Compound & Space group & lab value & Theory & Remark & Formation energy [eV per atom] \\
\hline
SnWO5 & I4mm & - & DFT-LDA & doubtful: it includes the strain energy of another functional's geometry & -1.91 \\
LaSi$_{6}$ & Cmcm, No. 63 & - & DFT (PBE) & - & -0.14 \\
AgAuBr$_{2}$ & R$\bar{3}$m, No. 166 & - & DFT (PBEsol) & - & -0.10 \\
Li$_{2}$CdSiTe$_{4}$ & I$\bar{4}$, No. 82 & - & DFT (PBEsol) & doubtful: it includes the strain energy of another functional's geometry & -0.47 \\
Zr$_{3}$Ti$_{3}$MoN$_{7}$ & Cm, No. 8 & - & WC & doubtful: it includes the strain energy of another functional's geometry & -1.67 \\
Hg$_{2}$PbP$_{2}$ & P$\bar{4}$m2, No. 115 & - & SCAN & doubtful: it includes the strain energy of another functional's geometry & 0.35 \\
Ti3Hf2C2N3 & Imm2 & - & WC & doubtful: it includes the strain energy of another functional's geometry & -1.49 \\
GaBP$_{2}$ & P$\bar{3}$m1, No. 164 & - & r2SCAN meta-GGA & doubtful: it includes the strain energy of another functional's geometry & 0.27 \\
CoSi & Fm$\bar{3}$m, No. 225 & CoSi (FeSi type, P213): formation enthalpy = -24 kcal/mol, or -0.52 eV/atom & DFT (PBE) & - & 0.19 \\
baddeleyite-type TiO2 & P21/c & TiO2 (phase not stated): formation enthalpy = -938.7 kJ/mol, or -3.243 eV/atom (298 K) & DFT (PBE) & - & -3.01 \\
Ti$_{2}$IrCu & P4/mmm, No. 123 & - & optB86b-vdW & doubtful: it includes the strain energy of another functional's geometry & -0.49 \\
RuNiSi$_{2}$ & P2$_{1}$, No. 4 & - & DFT-LDA & - & -0.68 \\